Compound & System & Theory & Remark & Result \\
\hline
Si–As bond rupture of SiH$_2$(OH)–AsH$_2$, a Si:As cluster model, by water-solvated NH$_2$O⁻ & associative pathway, 3 additional explicit waters, etchant concentration 1 mol/L & ωB97M-V/C-PCM//B3LYP-D4 & this method missed its lab check & Gibbs free energy of the reactant complex relative to the separated reactants at 25 °C -30.4 kJ mol⁻¹; ΔG‡(TS1) vs. separated reactants (Si–O formation, 25 °C) 8.7 kJ mol⁻¹; G$_{rel}$ of the 1st intermediate (adduct, T = 25 °C, referenced to separated reactants) -14.1 kJ mol⁻¹; ΔG of the second intermediate vs. separated reactants (bond broken, new group bound to the center, 25 °C) -51.1 kJ mol⁻¹; ΔG(separated reactants → H-transfer TS3) at 25 °C -35.0 kJ mol⁻¹; ΔG of the product complex vs. separated reactants (25 °C) -76.2 kJ mol⁻¹ \\
In(OH)$_2$(H$_2$O)–PH$_2$ + H$_3$O⁺(aq) (In–P acid hydrolysis, InP cluster model) & 1 explicit waters beyond the reactants, c(etchant) = 1 mol/L, hydrolysis & ωB97M-V/C-PCM//B3LYP-D4 & this method missed its lab check; includes the metal's uptake of water; the metal may hold too few waters; with so few waters the separated reactants lie too high, so the etchant seems too reactive & Gibbs free energy of the reactant complex relative to the separated reactants at 25 °C -81.8 kJ mol⁻¹; Gibbs energy of TS1 with respect to the separated reactants at 25 °C, step with 2 H transfers 35.2 kJ mol⁻¹; free energy of the intermediate with respect to the isolated reactants at 25 °C (bond unbroken, no new group on the metal center except water) -43.2 kJ mol⁻¹; Gibbs energy at 25 °C of the second transition state, where the indium–phosphorus bond breaks, referenced to infinitely separated reactants -15.9 kJ mol⁻¹; ΔG of the product complex vs. separated reactants (25 °C) -14.5 kJ mol⁻¹ \\
reaction of the SiCN model cluster Si(CH$_2$SiH$_3$)(OH)$_2$-NHSiH$_3$ with two molecules of HF in water that breaks the Si–N bond & 3 additional explicit water molecules, 1 M preassociated etchant, associative pathway & LC-ωPBE-D3(BJ)/SMD//B3LYP-D4 & this method missed its lab check & Gibbs free energy of the reactant complex relative to the separated reactants at 25 °C 19.3 kJ mol⁻¹; ΔG‡(TS1) vs. separated reactants (Si–F formation, 25 °C) 42.9 kJ mol⁻¹; Gibbs free energy of the intermediate (adduct) relative to the separated reactants at 25 °C 3.9 kJ mol⁻¹; Gibbs energy at 25 °C of the second transition state, where the silicon–nitrogen bond breaks, referenced to infinitely separated reactants 7.8 kJ mol⁻¹; ΔG of the product complex vs. separated reactants (25 °C) -41.2 kJ mol⁻¹ \\
the aqueous cleavage of the Zr-O bond of Zr(OH)3-OZr(OH)3 (a cluster model of ZrO2) by OH⁻ & 1 further explicit water, etchant at 1 mol/L, hydrolysis & ωB97M-V/SMD//B3LYP-D4 & this method missed its lab check; includes the metal's uptake of water; the metal may hold too few waters; with so few waters the separated reactants lie too high, so the etchant seems too reactive; forms with a further bridge, which can be much lower, were left out & Gibbs free energy of the reactant complex relative to the separated reactants at 25 °C -95.3 kJ mol⁻¹; activation free energy ΔG‡ for breaking the Zr-O bond at 25 °C (referenced to infinitely separated reactants) -38.8 kJ mol⁻¹; ΔG of the product complex vs. separated reactants (25 °C) -40.5 kJ mol⁻¹ \\